Computed values

B-doped wurtzite GaN with B on 8.33% of cation sites, (0001) layer biaxially strained by -2%, one quasi-random Ga<sub>44</sub>B<sub>4</sub>N<sub>48</sub> structure, one polar domain / GGA-PBEsol (remark: not checked against measurements) / e<sub>33</sub>: 0.33 C m⁻² / e<sub>31</sub>: -0.60 C m⁻² / e<sub>15</sub>: -0.38 C m⁻² / substrate-clamped piezoelectric coefficient (e<sub>31</sub>,f): -0.68 C m⁻²
bare NiAl(110), surface Al atom (bonded to 6 Ni and 4 Al, and to N and Si of the adsorbate; level with the adsorbate-free surface's top heavy atom) beside reacted trisilylamine (split into H7NSi3 (on Al and Ni) and 2 × H (on Ni)), coverage 1.08 per nm² / PBEsol ΔSCF on r²SCAN+rVV10 geometries (remark: its lab check passed, but had no case like this; its calibration, in a metal, may not carry over; other products may be lower) / Al 2p3/2 core-level binding energy relative to E<sub>F</sub> (calibrated against one experimental peak): 73.03 eV
polar orthorhombic (Pca21) Hf0.5Zr0.5O2 with Al on 3.12% of the cation sites, Y on 3.12% of the cation sites and compensating vacancies on 1.56% of the O sites, stress-free, one quasi-random Hf15Zr15AlYO63 cell, single domain, axis 1 the long one and 3 along the polarization as counted from fluorite / r²SCAN+rVV10 (remark: not checked against measurements) / stiffness coefficient C44: 83 GPa / stiffness coefficient C55: 79 GPa / stiffness coefficient C66: 117 GPa
gaseous Ru(PF3)4, name: tetrakis(trifluorophosphine)ruthenium / binary-encounter-Bethe (BEB) theory on Hartree-Fock orbitals with an ωB97M-V threshold (remark: not checked against measurements; Hartree-Fock's electronic state may differ from DFT's) / maximum total ionisation cross section by electron impact: 23.9 Å² / energy of the electron-impact ionisation cross-section maximum: 112 eV
aluminum nitride [P6<sub>3</sub>mc, No. 186], B_Al at the PSF on the (11-20) plane, R = 1/2[1-101], q = 0 / HSE06 on r²SCAN geometries (remark: not checked against measurements) / segregation energy at the site closest to the fault plane (negative = bound): -0.087 eV / E<sub>seg</sub> at the most stable site near the fault, negative for binding: -0.261 eV
otherwise H-covered Si(001)-2×1, band of the antisymmetric Ge-H stretch of GeH3 bonded to Ge (mixed with the antisymmetric Ge-H stretch of GeH3 bonded to Si; 2 modes per cell) at the reacting site after the step Ge2H6(g) → GeH3* + GeH3* (at neighbouring atoms of two dimers in one row (bare Si and bare Ge)), 2.4 nm² cell / GGA-PBEsol (remark: not checked against measurements; the product may have lower forms) / IR intensity per cell from the dynamic dipole normal to the surface: 17 km/mol
aluminum antimonide [F-43m, No. 216], vacancy Frank partial, (111) stacking fault bounded by 1/3⟨111⟩ partials running along ⟨110⟩, minimum-energy core found, arrayed dipoles with a core-to-core spacing of 18 Å / HSE06 on r²SCAN geometries (remark: this method missed its lab check) / E<sub>HOMO</sub> − E<sub>VBM</sub>(bulk) over both dislocation cores, with bulk E<sub>g</sub> = 1.79 eV: 0.20 eV / lowest unoccupied level relative to the bulk VBM (over both cores, bulk band gap 1.79 eV): 1.28 eV
a-HfO<sub>2</sub> on a-In<sub>2</sub>O<sub>3</sub>, O atom (bonded to 3 In at 2.05 to 2.16 Å; 2.5 Å from the defect's centre; 2.7 Å into the amorphous In2O3 from the interface) at an O vacancy with added NH (charge +2; 1.3 Å into the amorphous In2O3 from the interface) in a stack / PBEsol ΔSCF on HSE06 geometries (remark: atoms' shifts narrowly missed their lab check; one small model of the interface; includes a wider rearrangement of the stack) / O 1s binding energy shift with respect to the same atom without the defect: 0.04 eV / contribution of initial-state effects to the oxygen 1s XPS shift compared with the same atom without the defect: 0.10 eV / screening part of the defect-induced O 1s core-level shift (same atom, with vs. without the defect): -0.06 eV
melt-quenched amorphous InGaZnO<sub>4</sub> (quench rate 270 K/ps), O atom (bonded to 1 In, 1 Ga and 1 Zn; 1.46 Å from the defect) at interstitial H (charge +1; as a hydroxyl; nearest metals Zn at 2.4 Å, Zn at 2.5 Å, Zn at 2.6 Å, Ga at 2.6 Å and In at 2.6 Å) / HSE06 on r²SCAN geometries (remark: such values missed their lab check; a learned potential made the glass) / oxygen-17 quadrupolar coupling C_Q: 3.98 MHz
oxygen vacancy in a stack of (010)-oriented monoclinic HfO<sub>2</sub> between two Pt(111) electrodes, at interface 2, 2.1 Å away from the last atomic plane of the electrode, bonded to 3×Hf and 1×Pt, 9.4×10¹³ cm⁻² / HSE06 (remark: one site in one model; run without spin) / Bader charge transfer from defect to electrode, in electrons gained by the electrode: 0.87
Mo solute at the coincidence interface between Ru(0001) and Ti(0001), one solute atom per 1.01 nm², with Ti strained 2.2% and 2.2% to fit a 16:13 surface-cell match at 13.9° rotation / RPBE (remark: not checked against measurements; an idealized interface, with no sites tried inside the Ti) / impurity segregation energy from substitutional solution in bulk ruthenium, energetically most favourable site (negative if bound): -0.10 eV
bare Ru(0001) slab, reaction [C6H17N2Si]* + Hf(OtBu)4 → OtBu* + [C6H17N2Si]Hf(OtBu)3* (Hf(OtBu)4 = tetrakis(tert-butoxo)hafnium) at a full inhibitor layer of bis(dimethylamino)dimethylsilane (bound by SiMe2(NMe2)2 → SiC6H17N2* + ½ H2; 1.9 per nm²), cell footprint 1.57 nm², gas pressure set to 10 Pa / transition-state theory on r²SCAN+rVV10 (remark: not checked against measurements; a structure isn't fully relaxed; from a constrained structure, not a true saddle; with estimated vibrations) / log10 of the forward prefactor in s⁻¹ at 250 °C, with the adsorbed state as the initial state: 11.8 / log10 of the rate constant from the adsorbed state in s⁻¹ at 250 °C: -25.8
an isolated pair of neutral F and Cs atoms, lowest electronic state found, relative to the separate atoms / scalar-relativistic LDA (remark: not checked against measurements) / potential energy of interaction with the atoms 1.8 Å apart: -4.141 eV / potential energy of interaction with the atoms 2 Å apart: -5.659 eV
B20 CoSi(001) / 7 atomic planes of N-terminated rock-salt TiN(111) / B20 CoSi(001) junction, bottom/middle/top, surface cell ratio 5:12:5, ε<sub>max</sub> = 2.4%, in-plane rotation of close-packed rows between adjacent crystals 7° (lower interface), 7° (upper interface) / r²SCAN + Landauer transport (remark: this method missed its lab check on sharp joins of pure metals; an idealized interface; may not be converged; sensitive to the cell, as the crystal has few channels) / spin-up channel area-specific resistance: 117 fΩ m² / specific resistance for spin-down electrons: 209 fΩ m²
H adatom on clean IrO<sub>2</sub>(110), at an adsorbate coverage of 0.83 per square nanometre / vdW-DF2 (remark: the thin slab distorts) / minimum H-O distance between adsorbate H and surface O: 0.97 Å
the gas-phase reaction P(OiPr)3 → PH(OiPr)2 + Me2CO / transition-state theory on r²SCAN-D4//PBE0-D3(BJ) (remark: not checked against measurements) / log10 k∞ (s⁻¹) at 200 °C: -12.6 / log10 k∞ (s⁻¹) at 300 °C: -8.0 / log10 k∞ (s⁻¹) at 400 °C: -4.8
gas-phase DEA reaction SnH(NH<sub>2</sub>)<sub>3</sub> + e⁻ → Sn(NH<sub>2</sub>)<sub>3</sub> + H⁻ / B2GP-PLYP-D3(BJ)//ωB97X-D3(BJ) (remark: not checked against measurements) / thermodynamic threshold energy at 0 K: 2.37 eV
aqueous germanium–hydrogen bond oxidation in the GeH(SiH<sub>3</sub>)<sub>2</sub>–H cluster model of SiGe with H<sub>2</sub>O<sub>2</sub> as the oxidant, one-step oxidation pathway at c<sub>etchant</sub> = 1 M, model with 3 additional explicit H₂O / ωB97M-V/SMD//B3LYP-D4 (remark: this method missed its lab check; B3LYP-D4 and ωB97M-V disagree, so the saddle may be misplaced; probably too high, as this functional overestimates saddles with a long O-O bond; ωB97M-V's barriers for Ge and SiGe are far above those from measured etch rates) / Gibbs free energy barrier at 25 °C (largest rise from the reactants or any preceding minimum): 163.7 kJ mol⁻¹ / log10 of the reaction rate per bond in 1/s from the Eyring equation at 25 °C with 1 M etchant: -15.9 / per-bond log_10(k<sub>TST</sub>/L mol⁻¹ s⁻¹) at 25 °C in the dilute limit: -15.9
intermetallic YRhIn [P-62m, No. 189], r²SCAN geometry / PBEsol + Boltzmann transport with a constant mean free path (remark: the same calculation in r2SCAN missed its lab check; so anisotropic that a polycrystal's value can lie far from the mean) / 295 K ordinary Hall coeff. (low field, B along a, − for electrons, + for holes): -1.45 ×10⁻¹⁰ m³/C / weak-field ordinary Hall constant at 295 K for a c-axis field (positive if hole-like): -3.07 ×10⁻¹⁰ m³/C / ordinary Hall effect (OHE) coefficient averaged over orientations at 295 K (weak field, negative for electrons): -1.99 ×10⁻¹⁰ m³/C
Si<sub>42</sub>C<sub>10</sub>O<sub>64</sub> model of amorphous silicon oxycarbide containing 9 at.% carbon and no hydrogen, reaction Si-O + HCl → Si-Cl + H-O of one molecule with one Si-O bond, attack at the Si of one SiO4 unit, 1.63 Å bond taken as typical, leaving O shared by 2 Si with a bridging angle of 134° / r²SCAN+rVV10 (remark: this method missed its lab check on reaction energies; the glass is a bond-switching model; the attacked bond doesn't fully break) / ΔG<sub>rxn</sub> (25 °C, each gas at 1 bar): 1.61 eV / ΔG<sub>rxn</sub> (400 °C, each gas at 1 bar): 2.20 eV / ΔG<sub>rxn</sub> (900 °C, each gas at 1 bar): 2.95 eV
TS of the addition reaction RuO<sub>4</sub>(g) + H<sub>2</sub>O(g) → RuO<sub>3</sub>(OH)<sub>2</sub>(g), singlet reaction channel / ωB97X-D3(BJ) / d(H–O) of the breaking bond: 1.33 Å / Mayer bond index of the breaking H···O bond: 0.34 / forming Ru–O bond length: 2.16 Å / Mayer bond order of the incipient Ru···O bond: 0.64 / forming H–O bond length: 1.12 Å / Mayer bond order of the incipient H···O bond: 0.61
single gas-phase pair of neutral Be and V atoms, best candidate found for the electronic ground state / scalar-relativistic r²SCAN / energy separation of the two lowest-lying electronic configurations found at an internuclear distance of 2 Å: 0.24 eV
free-standing ZrO<sub>2</sub> slab (parent phase: polar orthorhombic Pca21, orientation: (101), cation layers: 8), polar c direction, ε<sub>∥</sub> = +1.5% (biaxial), each 38 Å² cell carrying 1 extra OH⁻ on its positive surface and 1 extra H⁺ on its negative surface / PBEsol on r²SCAN+rVV10 geometries (remark: not checked against measurements; sensitive to the arrangement of H) / difference in vacuum energy level, positively poled face minus negatively poled face: 1.27 eV
reaction CH3C(CH2)CH3* → CH3C(CH2)CH2* + H* on CsCl-type RuSi(110) / non-spin-polarized r²SCAN+rVV10//rev-vdW-DF2 (remark: the same calculation in rev-vdW-DF2 missed its lab check; these minima needn't be the lowest) / forward reaction barrier relative to the local minimum directly before the TS: 0.877 eV / reverse E<sub>a</sub> from the product-side minimum next to the TS: 0.230 eV